First-principles data

germanium (Fd$\bar{3}$m), relaxed [100] tensile loading at a fixed hydrostatic pressure of −2 GPa, stress and strain measured from equilibrium at that pressure | DFT (r2SCAN) | length of the most stretched Ge–Ge bond at 0% tensile strain: 2.485 Å | length of the most stretched Ge–Ge bond at 1% tensile strain: 2.489 Å | length of the most stretched Ge–Ge bond at 2.5% tensile strain: 2.497 Å | length of the most stretched Ge–Ge bond at 5% tensile strain: 2.511 Å | length of the most stretched Ge–Ge bond at 7.5% tensile strain: 2.526 Å | length of the most stretched Ge–Ge bond at 10% tensile strain: 2.544 Å